{"formula": "cuprite (red copper oxide)", "case": "pair made of Zn at the Cu position and H in an interstitial position (Zn_Cu–H_i), charge 0, atom: Cu with 2 O at 1.88 to 1.90 Å and 1 H at 1.94 Å, 1.9 Å from the defect", "xc": "r²SCAN", "Bader charge of Cu (ground state) [e]": 0.57, "change in the Bader charge of Cu (from the perfect crystal) [e]": 0.02}